Crystal  Space group  System  Theory  Remark  Result
PtGeS  Pca2_1  -  mBJ  -  m_e* 0.26 m₀
Th3P4-type La3S4  -  -  GGA-PBEsol  -  calculated E_g 0.00 eV
V2Pt3  Immm  -  LAK  -  density of states within about 0.2 eV of the Fermi energy 0.771 states/eV per atom
CuBGe4N4  P-43m  -  v2-sregTM  -  reciprocal of the direction-averaged inverse hole effective mass 1.038 m₀
Cs2CoSeSF  Cm  -  BEEF-vdW  doubtful  reciprocal of the direction-averaged inverse hole effective mass 2.907 m₀
Hf2MnTe4  C2/m  -  GGA-PBEsol  -  density of states within about 0.2 eV of the Fermi energy 0.466 states/eV per atom; spin polarisation in the vicinity of the Fermi level -6.62 %; largest on-site spin moment 3.614 μB
Ni3Cd  I4/mmm  in the Ni3Ga lattice  SCAN  -  density of states within about 0.2 eV of the Fermi energy 0.927 states/eV per atom; average v_F 2.486 10⁵ m/s; spin polarisation in the vicinity of the Fermi level -68.45 %; largest on-site spin moment 0.606 μB
Ru3Pt2Ni  C2/m  -  DFT-LDA  -  volume 13.3 Å³ per atom
Mg3AuAg2  P4/mmm  -  GGA-PBEsol  -  calculated E_g 0.00 eV
ScMnAu2  P4/mmm  -  MS1  not the ground state  net magnetization 1.05 Bohr magnetons per atom
Sr2CuP2O8  C2/m  -  MACE-MPA-0 (machine-learned potential)  -  formation energy from the elements -2.62 eV atom⁻¹
SnV2S5Te  P3m1  on the lattice of SnMo2S5Te  HSE06+D3(BJ)  -  net magnetization 0.22 Bohr magnetons per atom
Ni3In2Bi  P6/mmm  -  MACE-MPA-0 (machine-learned potential)  -  volume 18.1 Å³ per atom
InGaAs2  Pmm2  -  r²SCAN  -  density of states within about 0.2 eV of the Fermi energy 0.360 states/eV per atom
MnFe3  Pmmn  -  r²SCAN  -  net magnetization 2.71 Bohr magnetons per atom
Pd4NiAgIn6  I4/mmm  -  SevenNet-0 (machine-learned potential)  -  formation energy from the elements -0.34 eV atom⁻¹